First-principles data

La4InSbN (Cmcm, #63)
functional: r2SCAN+rVV10
net magnetic moment μ: 0.09 μ_B/atom

EuRu4B4 (I41/acd)
functional: DFT-r2SCAN
net magnetic moment μ: 0.63 μ_B/atom

NaPb2OsO6 (P21/c)
functional: DFT-r2SCAN
net magnetic moment μ: 0.10 μ_B/atom

CeScSi (I4/mmm)
functional: DFT-r2SCAN
net magnetic moment μ: 0.68 μ_B/atom